PBEsol predicts that the (110) surface of Rb2PdCl3I (Amm2) (6.2 Å film) has a γ_surf of 0.17 J m⁻². HSE06 gives magnesium on the silicon site (Mg_Si) in davemaoite (calcium metasilicate) (Pm-3m, No. 221) (substituted fraction x = 1/8) a calculated largest energy gap near the Fermi level of 6.364 eV.